{"formula": "La3Fe", "sg": "Cmcm", "xc": "r2SCAN", "average Bader volume per La atom [Å3]": 32.5, "average Bader volume per Fe atom [Å3]": 28.2}
{"formula": "Hf3Zr6O", "sg": "No. 36", "xc": "r2SCAN", "average Bader volume per Hf atom [Å3]": 25.1, "average Bader volume per Zr atom [Å3]": 20.8, "average Bader volume per O atom [Å3]": 10.2}
{"formula": "C8H14O8", "sg": "No. 2", "xc": "r2SCAN+rVV10", "average Bader volume per C atom [Å3]": 6.7, "average Bader volume per H atom [Å3]": 4.8, "average Bader volume per O atom [Å3]": 15.8}
{"formula": "Na3VS4", "sg": "No. 114", "xc": "r2SCAN", "average Bader volume per Na atom [Å3]": 9.8, "average Bader volume per V atom [Å3]": 9.7, "average Bader volume per S atom [Å3]": 35.2}